First-principles data

triclinic MgNiCo<sub>5</sub>O<sub>12</sub> in P1 by r²SCAN+U+rVV10 → magnetic moment 0.0 Bohr magnetons per atom